Computed values

potassium strontium cadmium antimonide K2SrCdSb2 (Pmc21) by r2SCAN+rVV10 -> main component V_zz of the EFG tensor at Sr 2.22 ×10²¹ V/m², Sr quadrupolar asymmetry parameter η_Q 0.03, Sr quadrupolar coupling magnitude 16.4 MHz, maximum strontium nuclear quadrupole resonance (NQR) frequency 2.73 MHz, main component V_zz of the EFG tensor at Cd -4.31 ×10²¹ V/m², Cd quadrupolar asymmetry parameter η_Q 0.89
lithium cadmium hafnium fluoride Li2CdHfF8 (I-4) by r2SCAN -> main component V_zz of the EFG tensor at Cd -0.57 ×10²¹ V/m², Cd quadrupolar asymmetry parameter η_Q 0.00, main component V_zz of the EFG tensor at Hf -3.66 ×10²¹ V/m², Hf quadrupolar asymmetry parameter η_Q 0.00, Hf quadrupolar coupling magnitude 298 MHz, maximum hafnium nuclear quadrupole resonance (NQR) frequency 63.8 MHz
scandium manganese aluminum silicide Sc3Mn3Al7Si5 (P63/mmc) by r2SCAN -> main component V_zz of the EFG tensor at Sc -0.37 ×10²¹ V/m², Sc quadrupolar asymmetry parameter η_Q 0.34, Sc quadrupolar coupling magnitude 1.99 MHz, maximum scandium nuclear quadrupole resonance (NQR) frequency 0.421 MHz, main component V_zz of the EFG tensor at Mn -3.64 ×10²¹ V/m², Mn quadrupolar asymmetry parameter η_Q 0.58
huntite-type lanthanum iron borate by r2SCAN+U -> main component V_zz of the EFG tensor at La -7.72 ×10²¹ V/m², La quadrupolar asymmetry parameter η_Q 0.00, La quadrupolar coupling magnitude 38.5 MHz, maximum lanthanum nuclear quadrupole resonance (NQR) frequency 8.24 MHz, main component V_zz of the EFG tensor at Fe -1.34 ×10²¹ V/m², Fe quadrupolar asymmetry parameter η_Q 0.67